Calculated properties

According to a collision-limit estimate on CCSD(T)//PBE0-D3(BJ), the gas-phase reaction VFCl3 → VCl3 + F (remark: not checked against measurements; the program warned about an electronic state) has a common logarithm of an upper bound on the high-pressure-limit rate constant in s⁻¹ at 200 °C of -31.6, a common logarithm of an upper bound on the high-pressure-limit rate constant in s⁻¹ at 300 °C of -23.2 and a common logarithm of an upper bound on the high-pressure-limit rate constant in s⁻¹ at 400 °C of -17.2.
At the rev-vdW-DF2 level, the band of the W-O stretch of O bonded to Ga and W (mixed with the Ga-O stretch of O bonded to Ga and W; one mode per cell) at the reacting site before the step O-H* + O-WF5* → (O)2WF4* + HF (earlier: WF6 binds at O-H and loses F as HF) on amorphous InGaZnO4 with 6.9 OH per nm² (1.2 nm² cell) (remark: such values missed their lab check in r2SCAN+rVV10; one small patch, and a learned potential made the glass) shows a harm. freq. of 837 1/cm.
At the BEEF-vdW on rev-vdW-DF2 geometries level, an ordered monolayer of the aminosilane C11H19NSi (O-H* + R-SiMe2(NMe2) → O-SiMe2R* + HNMe2, R = benzyl) on β-Si₃N₄(0001) surface bearing 6.0 OH and 6.0 NH per square nanometer (2 molecules per nm², 1 per cell) (remark: this kind of calculation missed its lab check; such changes were mostly too negative) shows a vacuum level shift ΔE_vac on coating, excluding band bending of -0.93 eV.
According to r²SCAN+rVV10, one O atom on free-standing monolayer h-BN with a 21.8° tilt boundary of pentagons and heptagons, with B-B bonds (the relaxed defect's two sides differ, and one is called the upper, where it lands from above) has a harmonic wavenumber ν̃ of the highest-frequency guest mode (rigid membrane) of 871 1/cm, a harmonic frequency of the adsorbate's 2nd highest mode (frozen substrate) of 739 1/cm and a 3rd highest harmonic wavenumber of the guest with the sheet frozen of 419 1/cm.
According to r²SCAN+rVV10, Pca21 Hf₀.₅Zr₀.₅O₂ with Se replacing 6.25% of the anions (stress-free, one quasi-random Hf16Zr16O60Se4 cell, uniform polarization reversal with the polar and spacer layers swapping roles) (remark: this method missed its lab check; real films switch at far lower fields) has an intrinsic coercive field from max. dE/dP along the path, forward switching of 18.3 MV/cm and a backward-switching intrinsic Ec, from the steepest gradient of the energy–polarization path of 16.7 MV/cm.
According to harmonic transition-state theory on RPBE//rev-vdW-DF2, CH₃OH* dissociation into CH₂OH* + H* on the Rh(111) surface at an acac coverage of 1.3 nm⁻² (1.57 nm² cell, acac: acetylacetonate) has a log10(kf/s⁻¹) at 200 °C of 4.0, a log10(kf/s⁻¹) at 300 °C of 5.4, a log10(kf/s⁻¹) at 400 °C of 6.5 and a log10 of the reverse rate constant in s⁻¹ at 300 °C, per site at unit coverages of 6.6.
According to HSE06, Be on Ga's site next to F on O's site in β-Ga2O3 (space group C2/m) (charge +1, spin 1/2, on the Ga site with 4 O at a mean 1.84 Å and the O site with 3 Ga at a mean 1.91 Å, about C1 symmetry, nucleus: Ga with 4 O at 1.82 to 1.87 Å, 3.38 Å from the atom with the most spin) (remark: the isotropic part lacks core polarization) has a principal value of A(⁶⁹Ga) closest to zero of -23.5 MHz, a ⁶⁹Ga principal hyperfine coupling constant (second largest in magnitude) of -24.4 MHz and a ⁶⁹Ga A-tensor eigenvalue of largest magnitude of -25.2 MHz.
At the rev-vdW-DF2 level, Sb substituting for one Si atom in the outermost layer of the Mo/Si-terminated tetragonal MoSi₂(110) surface (Sb relaxes off the site) shows a h_Sb above the clean-surface top atomic plane of 1.28 angstrom, a shift of Sb from its lattice site of 1.28 angstrom, a d_min(Sb–Si) of 2.87 angstrom, a d_min(Sb–Mo) of 2.94 angstrom, a Bader effective charge of Sb of -0.10 e and a largest atomic displacement in the host lattice of 0.06 angstrom.
According to transition-state theory on HSE06-D3(BJ) on r²SCAN+rVV10 geometries, one Si atom interacting with a free-standing 1H-WS₂ monolayer containing one V_S on its top face (remark: not checked against measurements; bonds of the sheet break open; the atom probably desorbs more easily than it passes; assumes that the spin changes freely; rough, by a factor of ten or more; no tunnelling) has a log10 of the rate of crossing the barrier through the sheet in s⁻¹, from where it lands from above, 25 °C of -62.3 and a log10 of the rate of crossing the barrier through the sheet in s⁻¹, from where it lands from above, 400 °C of -20.6.
At the LAK on r²SCAN geometries level, the P6₃mc phase of ZnO with 1.39% of its zinc atoms replaced by calcium (5.9×10²⁰ cm⁻³) (periodic array of neutral dopants, at the undoped r2SCAN lattice, no spin-orbit coupling) (remark: the same calculation in HSE06 missed its lab check) shows a computed doping-induced band gap change between the host-like band edges of 0.044 eV.
At the DD-PBE0 level, H interstitial in amorphous In-Ga-Sn-O (In:Ga:Sn = 1:1:1) (mean over sites) (remark: a learned potential made the glass; not checked against measurements; some of its traps are shallow in r2SCAN, and may ionise in a larger cell) shows a relative energy of OH beside two trapped electrons with respect to the hydride (q = -1) of -1.05 eV.
At the r²SCAN+rVV10//rev-vdW-DF2 level, the reaction Hf(CpH)(NH2)Cl2* → Hf(CpH)(NH2)Cl* + Cl* on Hf/N-terminated HfN(100) (remark: the same calculation in rev-vdW-DF2 missed its lab check) shows a reaction barrier measured from the adsorbed reactant of 0.30 eV.
At the RPBE on r²SCAN geometries level, an osmium dopant on an aluminum site in copper dialuminide (space group I4/mcm) (rich limits set by the pure elements or spontaneous vacancies, ignoring other compounds) (remark: not checked against measurements) shows a heat of solution of bulk osmium at the Cu-rich limit of 0.59 eV and a heat of solution of bulk osmium at the Al-rich limit of 0.82 eV.
At the r2SCAN level, a Zn atom (bonded to 4 O; 3.81 Å from the defect) at interstitial H (charge +1; as a hydroxyl; nearest metals Zn at 2.5 Å, Ga at 2.5 Å, Zn at 2.5 Å, Zn at 2.6 Å and Ga at 2.8 Å) in amorphous Ga-Zn-O with Ga:Zn = 1:1 (remark: not checked against measurements; a learned potential made the glass; includes a lasting rearrangement of the glass; without the cell's charged background, about 0.2 eV higher per unit of positive charge; with the core hole its sign may differ) shows a Zn 1s binding energy shift in the initial-state approximation, relative to the Zn mean in the pristine film of 0.08 eV and a Zn 1s binding energy shift without final-state effects, relative to the same atom in the absence of the defect of 0.19 eV.
According to r2SCAN, argon in an interstitial position in rhombohedral LN (space group R3c) (remark: the guest may have taken a host atom's site) has a Bader charge of the Ar atom in charge state +4 of 0.00 e, a Bader charge of the Ar atom in charge state +3 of -0.01 e, a Bader charge of the Ar atom in charge state +2 of -0.02 e and a Bader charge of the Ar atom in charge state 0 of -0.04 e.
At the HSE06 level, a substitutional P at the Si dangling-bond site (three N neighbours) near the interface between Si₃N₄ and the polar faces of Al₀.₂₅Ga₀.₇₅N (1.0 Å into the amorphous Si3N4 from interface 2, the N face, (000-1), of Al0.25Ga0.75N against Si3N4) (remark: one site in one model; this method missed its lab check) shows a P-31 Fermi-contact coupling constant of the atom with the highest spin density, charge state -1 of 176.2 MHz.
At the ωB97M-V/SMD//B3LYP-D4 level, the aqueous cleavage of the Ge-Ge bond of Ge(OH)-Ge at a corner of a ten-atom germanium cage capped with H, as on a (111) face (a cluster model of germanium), by OH⁻ (3 further explicit waters, etchant at 1 mol/L, direct path with no adduct) (remark: this method missed its lab check; ωB97M-V's barriers for Ge and SiGe are far above those from measured etch rates) shows a gas-phase electronic contribution to ΔG‡ at 25 °C of -55.3 kJ mol⁻¹, a solvation contribution to the Gibbs free energy of activation (implicit solvent, 25 °C) of 97.4 kJ mol⁻¹, a vibrational zero-point term in the activation Gibbs energy at T = 25 °C of -2.9 kJ mol⁻¹, a thermal correction to ΔH‡ at 25 °C (ZPE not included) of -0.6 kJ mol⁻¹ and a −TΔS‡ at 25 °C of 55.4 kJ mol⁻¹.
According to r²SCAN+rVV10//rev-vdW-DF2, CH₃OH* → CH₂OH* + H* on Ru(0001) precovered with 1.3 dmbd nm⁻² (1.59 nm² cell, dmbd: 2,3-dimethylbutadiene) (remark: the same calculation in rev-vdW-DF2 missed its lab check on clean surfaces' barriers) has a reaction barrier measured from the adsorbed reactant of 0.68 eV and a reverse Ea relative to isolated adsorbed products of 0.94 eV.
At the CCSD(T)//ωB97X-D3(BJ) level, the gas-phase formation of MoO₂(SiHCl₂)I and HI from MoO₂I₂ and SiH₂Cl₂ by silylation (remark: not checked against measurements; its basis overbinds saddles with such heavy atoms, so the barrier is probably too low) shows a Δ‡H at 298 K (singlet PES, referenced to separated reactants) of 157.3 kJ mol⁻¹.
At the rev-vdW-DF2//r²SCAN+rVV10 level, the reaction Hf* + 4 F* + 2 H2(g) → HfH2F2(g) + 2 HF(g) at the added Hf atom (originally bonded to 6 F) on HfF₄(100) with a single extra HfF₄ formula unit (1.52 nm² cell) (remark: r2SCAN+rVV10 missed its lab check on which materials etch) shows an energy of the overall reaction per atom removed of 5.76 eV.
According to transition-state theory on RPBE//r²SCAN+rVV10, the reaction O-H* + ZrCl4 → O-ZrCl3* + HCl (first ligand exchange) on hydroxylated α-Al₂O₃(0001) with 5.1 terminal and 5.1 bridging OH per nm² (1.37 nm² cell) (remark: r2SCAN+rVV10 missed its lab check on barriers) has a log10(r/s⁻¹) per free site from the gas at 1 Torr and 400 °C of -12.8.
At the HSE06 level, chromium in an interstitial position in gallium(III) arsenide (in the lowest form on its migration path) (remark: the same calculation in r2SCAN missed its lab check) shows a diagonal component of the isotropic elastic dipole tensor, P11 = P22 = P33 (charge state +1, EF at VBM, positive for lattice expansion) of 6.3 eV.
According to PBEsol, the In solute atom at the (111) surface of cobalt metal (space group Fm-3m) (unreconstructed, with the B step (close-packed, with a triangular microfacet), on the vicinal (332) surface with terraces 11.3 Å wide, one In per 7.3 Å of step, with In as an adatom on the terrace, in an hcp hollow) has a height relative to the unrelaxed terrace of 2.19 angstrom and a d_min(In-Co) of 2.65 angstrom.
At the PBEsol ΔSCF on r²SCAN+rVV10 geometries level, a Si atom (in SiH; bonded to H, and to 4 W of the surface) of the adsorbed product of the step SiH3* → SiH2* + H* (earlier: SiH4 dissociates at its bond to H) on bare W(110) (coverage 0.88 per nm²) (remark: its lab check passed, but had no case like this; the product may have lower forms) shows a binding energy of the Si 2p3/2 photoemission line (zero at the Fermi level, calibrated using one measured line) of 99.40 eV.
According to HSE06, a single oxygen vacancy near the interface between (100)-oriented orthorhombic Hf₀.₅Zr₀.₅O₂ and the amorphous Al₂O₃ beneath it (5.9 Å into the orthorhombic Hf0.5Zr0.5O2 from interface 1, at a site bonded to 1 Hf + 2 Zr, Fermi level at the VBM of orthorhombic Hf0.5Zr0.5O2, against O2 molecules) (remark: one site in one model; not checked against measurements) has a ΔEf, charge state +1 of 2.24 eV, a ΔEf, charge state 0 of 6.37 eV, a ΔEf, charge state -1 of 11.46 eV and a ΔEf, charge state -2 of 16.44 eV.
According to r²SCAN-D4/SMD//B3LYP-D4, the aqueous cleavage of the Si-O bond of SiH-O at a corner of the cage Si4O6, whose other corners bear H (a cluster model of hydrogen silsesquioxane) by F⁻ (3 further explicit waters, etchant at 1 mol/L, associative path) (remark: this method missed its lab check; the change with temperature is unreliable; rough, as its top isn't a saddle) has a decadic logarithm of the Eyring–Polanyi rate per bond in s⁻¹ at 80 °C with etchant at 1 mol dm⁻³ of 6.0.
At the rev-vdW-DF2 level, Mo(PF₃)₄/β-Mo₂N(001) (mixed Mo/N termination) (remark: some starts fell apart, so it may be short-lived) shows a net atoms-in-molecules (AIM) charge of the adsorbate of -1.01 e, a ΔΦ (after minus before adsorption) at one adsorbate per 1.62 nm² of 1.08 eV and a maximum harmonic vibrational wavenumber of the adsorbate of 834 1/cm.
According to r2SCAN, a sodium dopant on a gallium site in gallium(III) nitride (charge -2, C3v symmetry) has an average Na–N bond length over 4 bonds to the defect Na of 2.190 angstrom and a net μ_spin of 0 Bohr magnetons.
According to PBEsol on r²SCAN+rVV10 geometries, anatase TiO2 with 1 Bi for Ti and 1 F for O in 16 formula units (lowest arrangement found, stress-free, space group P1, the ideal anatase cell's axes a ≤ b) (remark: not checked against measurements; functionals give different space groups) has an average BEC of Ti along a of 6.30 e, a mean Born charge of titanium in the b direction of 6.44 e, a ⟨Z*cc⟩ of Ti of 5.63 e, an average BEC of Bi along a of 4.22 e, a mean Born charge of bismuth in the b direction of 5.41 e and a ⟨Z*cc⟩ of Bi of 5.05 e.
According to HSE06 on r²SCAN geometries, an In atom (with a share of the trapped electrons; neighbours O at 2.16, 2.21, 2.39 and 2.52 Å; nearest metal In at 3.09 Å; 2.83 Å from the defect) at interstitial H (charge -1; as a hydroxyl; nearest metals In at 2.5 Å, Ga at 2.7 Å, In at 2.8 Å, In at 2.8 Å and Ga at 2.9 Å) in amorphous In-Ga-O with In:Ga = 2:1 (remark: such values missed their lab check, which had only other elements; a learned potential made the glass; it may ionize in a larger cell; metals trap two of the electrons, and in HSE06 such forms are almost never as stable as charge +1; includes a lasting rearrangement of the glass) has a ¹¹⁵In NQCC (C_Q) of -331 MHz and an electric-field-gradient (EFG) asymmetry η of 0.44.
According to ωB97X-D3(BJ), the reactant complex of the gas-phase protolysis Al(CH3CH(CH3)O)(CH3)2 + CH3OH → Al(CH3O)(CH3)2 + CH3CH(CH3)OH (singlet) has a hydrogen–oxygen distance for the bond that the reaction forms of 2.04 angstrom and a Mayer bond order of the new H–O bond made by the reaction of 0.04.
According to transition-state theory on PBEsol with r²SCAN+rVV10's prefactor, an O adatom on Os(0001) (remark: the same calculation in r2SCAN+rVV10 missed its lab check on barriers) has an adatom hop rate per path along the easy diffusion direction at 25 °C of 2.9 s⁻¹, an adatom hop rate per path along the easy diffusion direction at 100 °C of 990 s⁻¹, an adatom hop rate per path along the easy diffusion direction at 250 °C of 760000 s⁻¹ and an adatom hop rate per path along the easy diffusion direction at 400 °C of 3.1e+07 s⁻¹.